Calculated properties

Pd(111) surface carrying 3.8 adsorbed fluorine atoms per nm², with no termination before adsorption, removal of one surface atom as Pd(g), 0.79 nm² slab cell by r2SCAN+rVV10 (remark: not checked against measurements; an upper bound; its electronic state is in doubt; r2SCAN+rVV10's magnetism here may be an artefact) -> lowest removal energy found among the sites, with any ligands supplied by the surface 5.17 eV
rutile SnO2 in P42/mnm, Ru on Sn's site, net spin 3 μB at charge +1 and 2 μB at charge 0 by HSE06 (remark: such values missed their lab check) -> FWHM at 0 K of the luminescence from electron capture by a centre of charge +1 0.46 eV, emission bandwidth at 0 K for hole capture by a center of charge 0 0.46 eV
Si(100)-(2×1), with one H on each dimer atom, then modified (added HCl: 3.4 per nm²), recoil ejection of Cl from the surface, kick along the outward normal to the Cl atom, which has 1 Cl-Si bond to the surface and is outermost, 1.18 nm² cell at 0 K, one trajectory after a recoil of 4.685 eV, the departing fragment being the kicked atoms with any ligands that hung on them, less any that have broken away by r2SCAN molecular dynamics -> greatest force pulling the departing fragment back 2.78 eV/Å, rise of the departing fragment at the peak restoring force 1.98 Å
interstitial H in amorphous In-Sn-Zn oxide (In:Sn:Zn = 4:1:1), 150-atom sample no. 2 by r²SCAN (remark: a learned potential made the glass; the activation energy is too high, to judge by measurements on In-Ga-Zn oxides) -> activation energy for long-range migration out of the deepest trap site, charge +1 1.14 eV
an extra B atom in amorphous TiSi, mean over cells, at the most stable site by r²SCAN (remark: a learned potential made the glass) -> minimum B–host separation 2.06 Å, first-shell coordination number of B 8.3
a-In–Ga–Zn–O with cation ratio In:Ga:Zn = 4:1:1, In atom (bonded to 4 O; 1.74 Å from the defect) at an O vacancy with one H 3.7 Å away (charge -1; as H on metal; the missing O was bonded to 4 In; the metals nearest to the vacant site are Ga at 1.7 Å, In at 1.7 Å, In at 1.8 Å, In at 3.2 Å and Zn at 3.6 Å) by HSE06 on r2SCAN geometries (remark: such values missed their lab check, which had only other elements; a learned potential made the glass; it may ionize in a larger cell; metals trap two of the electrons, and in HSE06 such forms are almost never as stable as charge +1) -> ¹¹⁵In C_Q -148 MHz
zinc-blende Si$_{0.5}$Ge$_{0.5}$ in No. 216, (Va$_\text{Si}$ + B$_\text{Si}$) complex, an ordered alloy, charge 0, Cs symmetry, local vibrational mode: the 3rd highest of 3, mainly a stretch of Ge-B by r²SCAN (remark: the cell may be too small; may depend on the cell's size and k-points) -> Δω$_{harm}$ (¹¹B→¹⁰B at defect B) 21.4 cm⁻¹
tetragonal (P42/nmc) phase of Hf$_{0.75}$Zr$_{0.25}$O$_2$ doped with Gd on 6.25% of cation sites, with 1.56% of the O sites vacant for charge compensation, zero stress, one Hf$_{23}$Zr$_7$Gd$_2$O$_{63}$ special quasirandom structure (SQS) by r2SCAN+rVV10 (remark: not checked against measurements) -> B$_H$ 194 GPa, shear modulus G (VRH) 62 GPa
single Cl adatom on bare CoSi2(111), ending in a Si-Co-Si trilayer by transition-state theory on rev-vdW-DF2 with r2SCAN+rVV10's prefactor (remark: the same calculation in r2SCAN+rVV10 missed its lab check on barriers) -> single-path hopping rate in the most favorable direction at 25 °C 7.7e+09 s⁻¹, single-path hopping rate in the most favorable direction at 100 °C 2.9e+10 s⁻¹, single-path hopping rate in the most favorable direction at 250 °C 1.3e+11 s⁻¹
a free-standing (101) film of 8 cation layers cut from polar orthorhombic (Pca21) HfO2, polar axis c, with 3 × (O replaced by 2 F) on each face per 36 Å² cell by r2SCAN on r2SCAN+rVV10 geometries (remark: not checked against measurements; includes the effect of the field from its faces' net charge; it may have no barrier to the lower form; only metastable) -> area-normalized excess energy ΔE/2A (average of both faces, relative to the crystal and free HF and H$_2$O at 0 K) -0.959 J m⁻², energy measured from bulk monoclinic (P21/c) and reservoirs of free HF and H$_2$O at 0 K -210.6 meV per cation
MIM structure with a monoclinic HfO$_2$(010) dielectric, TiN(001) electrodes and 7.5 × 10¹⁴ cm⁻² of excess O, Ti atom (bonded to 5 N at 2.06 to 2.14 Å and 1 O at 2.10 Å; bonded to the added O; 2.3 Å into the electrode from the electrode's outer plane) at interstitial O (0.3 Å into the electrode from the electrode's outer plane) in a stack by PBEsol ΔSCF on r2SCAN geometries (remark: atoms' shifts narrowly missed their lab check; one small model of the interface; includes a wider rearrangement of the stack; atoms move off their sites) -> defect-induced shift in the Ti 2p binding energy of the same atom -0.07 eV, Ti 2p chemical shift due to initial-state effects, relative to the same atom in the defect-free system 0.11 eV, final-state contribution to the Ti 2p core-level shift relative to the same atom without the defect -0.18 eV
cyclo[CH(SiCl$_3$)CHCHCHCH]* decomposition to (Cp)* and SiCl$_3$* over Si-terminated HfSi(210) (indexed with b < c < a) by RPBE//rev-vdW-DF2 (remark: the reactant is unbound in this method, so this means little) -> activation energy from the adsorbed reactant 0.63 eV